Computed values

| Compound | Space group | System | Method | Remark | Result |
|---|---|---|---|---|---|
| C5 Hf1 Ta2 V2 | R3m | N substitutional on C (next to 3 Hf and 3 Ta), site fraction 1/20 | HISS | - | density of states within about 0.4 eV of the Fermi energy 0.224 states/eV per atom |
| Cr2TiW2N5 | P3m1 | neutral W vacancy (site 1 of 2), 40-atom cell | r²SCAN | - | density of states within about 0.4 eV of the Fermi energy 0.466 states/eV per atom; spin polarisation near the Fermi level 35.69 %; net magnetic moment of the simulation cell (spin only) 11.69 μ_B; max. atomic spin moment ms 2.238 μ_B |
| KBOC (K3B6O10Cl) | R3m | neutral vacancy on the B sublattice (3-fold site), 60 atoms per supercell | HSE06+SOC | doubtful: the step to a band edge, which was taken from another method's bands, may not hold here | calculated max. energy gap near EF 3.337 eV |
| Ag1 Ga1 Sn2 | P4/mmm | - | PBEsol | - | ΔEf 0.02 eV per atom |